DFT-r2SCAN gives the 193Ir Mössbauer spectrum of TaNiIr [C2/m] an Ir isomer shift δ (vs. Ir metal) of 1.37 mm/s. DFT-r2SCAN gives La2Au3Ga4Sn [P-4m2] a Sn 5p projected DOS at the Fermi level (states/eV per Sn atom) of 0.18. r2SCAN+rVV10 gives Fr2Sb3 [Fmmm] a 5s orbital population per Sb atom (occupied states) of 1.7, an antimony 5s band centre (filled states only, valence band top at zero) of -9.08 eV, a 5p orbital population per Sb atom (occupied states) of 3.7 and an antimony 5p band centre (filled states only, valence band top at zero) of -2.26 eV. DFT-r2SCAN gives CaCu5-type NdIr5 a DOS(EF) (with SOC) of 1.07 per eV per atom.